α-cristobalite SiO2(101) with 4.9 single silanols per nm², band of the bend of OH bonded to Hf and Zr (mixed with the Zr-O stretch of OH bonded to Hf and Zr; torsion of OH bonded to Si; the 2nd highest in wavenumber of 3 such; one mode per cell) at the reacting site after the step Zr-O-H* + HfCl4 → Zr-O-HfCl3* + HCl (earlier: ZrCl4 binds at O-H and loses Cl as HCl, then H2O replaces the grafted group's Cl with OH, releasing HCl (three times)), 1.6 nm² cell / r²SCAN+rVV10 (remark: not checked against measurements; the product may have lower forms; less sure, as it couples to atoms that were held) / infrared intensity (per cell, field normal to the surface): 2.9 km/mol